Calculated properties

Compound  Symmetry  Theory  Result
HfV₂C₂  Immm  DFT (PBEsol)  elastic Debye temperature θD 607.7 K
V₃Si  P4/mmm  r2SCAN meta-GGA  (ρλ)_ab 10.93 10⁻¹⁶ Ω m²; ρλ figure of merit for c-axis transport 10.99 10⁻¹⁶ Ω m²